Formula	Case	Method	Remark	Reaction energy from the separated reactants to the separated products [eV]	Reaction energy from the separated reactants to the adsorbed products, before desorption [eV]	Desorption energy (E_des) of the gas-phase product [eV]
SnF4 (001)	ligand transfer F* + Sn(acac)2 → acac* + SnF(acac), which hands acac to a top Sn atom (originally bonded to 6 F), 1.65 nm² cell	HSE06-D3(BJ)//r2SCAN+rVV10	not checked against measurements	-0.76	-1.55	0.79